HSE06+D3(BJ) gives Br1 Cl1 I4 (C2) (remark: doubtful: it includes the strain energy of another functional's geometry) a ΔH_mix relative to I2Br (C2) and I2Cl (C2) of 3.392 meV atom⁻¹.
optB86b-vdW gives Br1 Cl3 I8 (P1) (remark: doubtful: it includes the strain energy of another functional's geometry) a ΔH_mix relative to I2Br (C2) and I2Cl (C2) of 0.580 meV atom⁻¹.